LDA predicts that AlAsInP(11-20) surface in R3m (6.1 Å film) has an ionization energy of 5.48 eV.

GGA-PBEsol gives InGaSb2 in Cm a shortest distance between two atoms of 2.813 Å.